Crystal, Space group, Case, Functional, Result
ZnLaSi, P-6m2, -, HSE06, DOS within ~0.2 eV of E_F 0.520 states/eV per atom; average band velocity magnitude at E_F 4.503 10⁵ m/s
IrNi3, P4/mmm, "(110) surface, 11.0 Å film", PBEsol, DOS within ~0.2 eV of E_F 1.703 states/eV per atom; spin polarization near E_F -17.88 %; maximum site-projected spin moment 0.517 μB
AlCuGe, F-43m, -, PBEsol, DOS within ~0.2 eV of E_F 0.260 states/eV per atom; average band velocity magnitude at E_F 9.815 10⁵ m/s; modulus of rigidity (Hill average) 36.32 GPa; E_VRH 97.12 GPa; elastic constant C11 131.9 GPa; elastic constant C12 83.19 GPa
IrSi (iridium monosilicide), P21/c, "(100) surface, 4.2 Å thick film", HSE06, DOS within ~0.2 eV of E_F 0.165 states/eV per atom
(100) AgAu2 surface, Cmcm, 8.2 Å thick film, r²SCAN+D3(BJ), DOS within ~0.2 eV of E_F 0.290 states/eV per atom
(110) B2 AlDy surface, -, 5.0 Å thick film, PBEsol+SOC, DOS within ~0.2 eV of E_F 3.889 states/eV per atom; maximum site-projected spin moment 4.502 μB; maximum absolute local orbital moment 2.826 μB
(101) Ga3Ta5 surface, I4/mcm, 11.3 Å thick film, PBEsol, DOS within ~0.2 eV of E_F 0.844 states/eV per atom
NbNi4P2, P42/mnm, "(001) surface, 3.5 Å film", r2SCAN, DOS within ~0.2 eV of E_F 0.791 states/eV per atom